Task: estimate the DFT (r2SCAN) result for silver polonide in P2₁/c.
Answer: resistivity times mean free path along worst axis 250 ×10⁻¹⁶ Ω m²